At the r2SCAN+rVV10 level, orthorhombic AgZnInSe3 (silver zinc indium selenide) (C222_1, #20) shows a mass density of 5.63 g cm⁻³, an energy above the convex hull of competing phases of 15 meV/atom and an E_coh per atom of 3.18 eV per atom.
According to r2SCAN, Fe5Pd7 (C2/m) has a mass density of 10.13 g cm⁻³, an energy above the convex hull of competing phases of 35 meV/atom, an E_coh per atom of 4.44 eV per atom and a N(EF) of 0.63 per eV per atom.
According to r2SCAN+rVV10, orthorhombic Al4SiC4 (Pnma, #62) has a mass density of 3.05 g cm⁻³ and an E_coh per atom of 5.84 eV per atom. When Al4SiC4 (hexagonal, P63mc) is measured, the density is 3.03 g/cm³.
According to r2SCANh, orthorhombic BaW2O6 (barium tungsten oxide) (Cmcm, #63) has a mass density of 7.94 g cm⁻³ and an energy above the convex hull of competing phases of 56 meV/atom.